Calculated properties

According to LC-ωPBE-D3(BJ)/SMD//B3LYP-D4 with no outer waters and a literature proton hydration energy, the aqueous equilibrium [Ag(C2O4)(H2O)2]⁻ ⇌ [Ag(C2O4)(OH)]²⁻ + H2O + H⁺ (ligand, in any protonation state: oxalate) (remark: the same calculation in ωB97M-V/SMD missed its lab check; the method's mean absolute error on like measurements is 4.1 log units) has an acidity constant pK_a at 25 °C of 13.6. At the PBE0-D3(BJ)/SMD//B3LYP-D4 with 12 explicit outer waters level, aqueous H⁺ dissociation ([Pb(C₆H₆O₇)(H₂O)₅] = [Pb(C₆H₅O₇)(H₂O)₂]⁻ + 3 H₂O + H⁺) (ligand, in any protonation state: citrate) (remark: the same calculation in ωB97M-V/SMD missed its lab check; the method's mean absolute error on like measurements is 2.2 log units) shows an acidity constant pK_a at 25 °C of 1.4.